Simulation summary

glassy 54ZrO$_{2}$-38HfO$_{2}$-8BaO (mol%); r2SCAN+rVV10 (remark: a learned potential made the glass); harmonic heat capacity at 500 K 0.412 J/(g K); harmonic heat capacity at 600 K 0.425 J/(g K)
glassy 58Nb$_{2}$O$_{5}$-42La$_{2}$O$_{3}$ (mol%); r2SCAN+rVV10 (remark: a learned potential made the glass); harmonic heat capacity at 500 K 0.473 J/(g K); harmonic heat capacity at 600 K 0.488 J/(g K)
glassy Si$_{0.45}$Y$_{0.35}$B$_{0.2}$O$_{1.255}$N$_{0.314}$; r2SCAN+rVV10 (remark: a learned potential made the glass); harmonic heat capacity at 500 K 0.735 J/(g K); harmonic heat capacity at 600 K 0.778 J/(g K)
glassy 62.5Al$_{2}$O$_{3}$–37.5P$_{2}$O$_{5}$ (mol%); r2SCAN+rVV10 (remark: a learned potential made the glass); harmonic heat capacity at 100 K 0.255 J/(g K); harmonic heat capacity at 150 K 0.411 J/(g K); harmonic heat capacity at 200 K 0.545 J/(g K); harmonic heat capacity at 250 K 0.657 J/(g K); harmonic heat capacity at 300 K 0.749 J/(g K); harmonic heat capacity at 400 K 0.885 J/(g K)
melt-quenched amorphous Co$_{59}$Ta$_{20}$Fe$_{15}$B$_{6}$; r2SCAN (remark: a learned potential made the glass); harmonic heat capacity at 100 K 0.174 J/(g K); harmonic heat capacity at 150 K 0.228 J/(g K); harmonic heat capacity at 200 K 0.257 J/(g K); harmonic heat capacity at 250 K 0.273 J/(g K); harmonic heat capacity at 300 K 0.283 J/(g K); harmonic heat capacity at 400 K 0.295 J/(g K)
glassy 47.2In$_{2}$O$_{3}$·42.5ZnO·10.2Ga$_{2}$O$_{3}$; r2SCAN+rVV10 (remark: a learned potential made the glass); harmonic heat capacity at 500 K 0.458 J/(g K); harmonic heat capacity at 600 K 0.470 J/(g K)
glassy Si$_{19}$B$_{38}$C$_{43}$ (2.527 g/cm3); r2SCAN+rVV10 (remark: a learned potential made the glass); harmonic heat capacity at 500 K 1.27 J/(g K); harmonic heat capacity at 600 K 1.38 J/(g K)
glassy 74.6HfO$_{2}$-13Al$_{2}$O$_{3}$-12.4MgO (mol%); r2SCAN+rVV10 (remark: a learned potential made the glass); harmonic heat capacity at 500 K 0.393 J/(g K); harmonic heat capacity at 600 K 0.407 J/(g K)
melt-quenched amorphous Fe$_{56}$B$_{24}$Ti$_{20}$; r2SCAN (remark: a learned potential made the glass); harmonic heat capacity at 500 K 0.537 J/(g K); harmonic heat capacity at 600 K 0.547 J/(g K)
glassy C$_{53}$H$_{47}$ (1.715 g/cm3); r2SCAN+rVV10 (remark: a learned potential made the glass); harmonic heat capacity at 100 K 0.257 J/(g K); harmonic heat capacity at 150 K 0.451 J/(g K); harmonic heat capacity at 200 K 0.648 J/(g K); harmonic heat capacity at 250 K 0.851 J/(g K); harmonic heat capacity at 300 K 1.06 J/(g K); harmonic heat capacity at 400 K 1.45 J/(g K)
melt-quenched amorphous Fe$_{61}$Co$_{27}$B$_{12}$; r2SCAN (remark: a learned potential made the glass); harmonic heat capacity at 500 K 0.465 J/(g K); harmonic heat capacity at 600 K 0.472 J/(g K)
glassy 90SiO$_{2}$-10BaO (mol%); r2SCAN+rVV10 (remark: a learned potential made the glass); harmonic heat capacity at 500 K 0.823 J/(g K); harmonic heat capacity at 600 K 0.875 J/(g K)